{"formula": "Ag2Sn3PbAs6", "sg": "P1, No. 1", "xc": "MACE-MPA-0 (machine-learned potential)", "min. optical phonon freq. at Γ (imag. as negative) [cm⁻¹]": 30.08}
{"formula": "Cu2PbS2Te", "sg": "Imm2, No. 44", "xc": "MACE-MPA-0 (machine-learned potential)", "remark": "doubtful: it relaxed to a cell whose proportions differ from the given one's by over 8%", "min. optical phonon freq. at Γ (imag. as negative) [cm⁻¹]": 30.72}
{"formula": "Ba3SnO4", "sg": "Pmm2, No. 25", "xc": "PBEsol", "min. optical phonon freq. at Γ (imag. as negative) [cm⁻¹]": 57.39}
{"formula": "Sc4PtAu2Ga", "sg": "R-3m, No. 166", "xc": "PBEsol", "min. optical phonon freq. at Γ (imag. as negative) [cm⁻¹]": 30.94}